Calculated properties

When an interstitial copper atom neighboring aluminum replacing hafnium in monoclinic HfO2 (lowest formation energy configuration for each q) is calculated with hybrid DFT (HSE06) (remark: the supercell may bias an open shell's anisotropy; not checked against measurements), the Fermi level above EV at which the stable charge state changes between +2 and +1, for a hydrostatic volume change of -1.5% is 0.901 eV, the Fermi level above EV at which the stable charge state changes between +2 and +1, for a hydrostatic volume change of +1.5% is 0.937 eV, the Fermi level above EV at which the stable charge state changes between +2 and +1, with -2% biaxial strain in the (001) plane is 0.911 eV, the Fermi level above EV at which the stable charge state changes between +2 and +1, with +2% biaxial strain in the (001) plane is 0.943 eV, the defect level E(+2/+1) − Ev, uniaxially stressed along [100] to -1% strain is 0.901 eV and the defect level E(+2/+1) − Ev, uniaxially stressed along [100] to +1% strain is 0.920 eV. When one impact of a neutral 25 eV Ar atom on amorphous SiO2 with 2.1 OSiMe3 and 2.1 OH per nm² (incident along the normal, on a line that passes 1.65 Å from H 1.5 Å above the top and 0.92 Å from O 1.2 Å below the top, slab at 0 K) is calculated with r²SCAN molecular dynamics (remark: not checked against measurements; one trajectory, not a mean; a learned potential made the glass), the relaxed vertical depth of the Ar left in or on the host, below its highest atom, negative above is 2.1 angstrom, the distance from the Ar that stays to the nearest H atom (after relaxing) is 2.56 Å, the N_broken, slab bonds still broken between remaining atoms after relaxing is 1 and the number of bonds created between the surviving slab atoms after relaxation is 1.